Computed values

With DFT-r2SCAN, we obtain for PbBi₂V₂O₉ (Cmc2₁) a net moment of 0.00 μB/atom. Calculations on Fe2Co3Pt3 (P4mm) with DFT-PBE yield a net moment of 1.48 μB/atom. With DFT-PBEsol, we obtain for SrMn₂BiO₆ (I4mm) (-3.6% strain along [100], no Poisson relaxation) a net moment of 0.70 μB/atom. Calculations on Fe₃Co₃Pd₂Ni₄ (Cm) (uniaxial strain ∥ [100]: +2.4%) with DFT-PBEsol yield a net moment of 1.35 μB/atom. With rSCAN, we obtain for VGa₃ (Pm3̄n) (remark: not the ground state) a net moment of 0.73 μB/atom. With DFT-r2SCAN, we obtain for FeB₂O₄ (C2/c) a net moment of 0.00 μB/atom. Calculations on MnFeNi2 (Pmmm) (+2% biaxial strain in the (100) plane) with DFT-r2SCAN yield a net moment of 2.07 μB/atom. Calculations on GaVTe₄ (P2/m) (uniaxial strain ∥ [001]: -1.5%) with DFT-HSE06 yield a net moment of 0.00 μB/atom. Calculations on MnNi₄Co₅ (P3m1) with DFT-PBEsol yield a net moment of 0.91 μB/atom. Calculations on Ba₂CoVO₆ (Pmm2) with AM05+U yield a net moment of 0.32 μB/atom. With WC, we obtain for LiFeMnO₄ (Imma) a net moment of 0.81 μB/atom. Calculations on Bi₃VTaO₉ (P2₁) with DFT-r2SCAN yield a net moment of 0.07 μB/atom. With DFT-PBE, we obtain for Ba2Ca3Co9 (R3m) a net moment of 0.86 μB/atom. Calculations on VSn₂S₅Se (P3m1) with rev-vdW-DF2 yield a net moment of 0.11 μB/atom. With PBE+D3(BJ), we obtain for MoVS₂Se₂ (P3m1) (+1.2% (0001) biaxial strain) a net moment of 0.13 μB/atom. With DFT (LDA), we obtain for Ru2CoNi (P4/mmm) a net moment of 0.33 μB/atom. Calculations on BaFe2S4 (P6322) (+2% uniaxial strain along [11-20], other dimensions held) with DFT-PBEsol yield a net moment of 0.00 μB/atom. With DFT-PBEsol, we obtain for Co₃NiCu₄ (C2) (+1% biaxial strain parallel to (100), zero out-of-plane strain) a net moment of 0.64 μB/atom. Calculations on a free-standing 2D crystal of VSeTe (uniaxially strained in-plane by +3%, normal to a shortest lattice vector) with DFT (LDA) yield a net moment of 0.19 μB/atom. With DFT-PBEsol, we obtain for cubic Sr₂NiMoO₆ ([001], [110] shear strain component = +4.5%) (remark: doubtful) a net moment of 0.20 μB/atom. With DFT-PBEsol, we obtain for ScFe₆Sn₆ (P6/mmm) a net moment of 0.96 μB/atom. With RPBE, we obtain for FeCo₂Ni₂ (I4/mmm) a net moment of 1.46 μB/atom. Calculations on MnTi₂SnO₆ (R3) (+2% biaxial strain parallel to (0001), zero out-of-plane strain) with DFT (LDA) yield a net moment of 0.50 μB/atom. Calculations on VMoN₂ (R3̄m) (in the unit cell of TaMoN₂) with rev-vdW-DF2 yield a net moment of 0.33 μB/atom.